DFT results

## Nb₆WAl [Pm3̄]
DFT (PBEsol) results
compression modulus: 193 GPa